Simulation summary

compound; system; theory; transition-state O–H bond length for the bond being broken [Å]; transition-state imaginary-mode wavenumber with immobile slab atoms, sign dropped [cm^-1]; Q_ads^TS (Bader, net) [e]; ΔE_ZPE‡ for the forward reaction [eV]
HCOOH* dissociation to HCOO* + H* on C6H6/Mo(321) with 1.2 C6H6 species/nm²; in-plane cell area 1.67 nm²; rev-vdW-DF2; 1.20; 1135; -1.22; -0.18